Calculated properties

When InKTe₂ [I4/mcm] is calculated with HSE06 (remark: without LO-TO splitting), the top zone-centre optical mode is 189 cm^-1. We ran r2SCAN+rVV10 on GeAsSe [Pnna] (remark: without LO-TO splitting) and found that its top zone-centre optical mode is 323 cm^-1.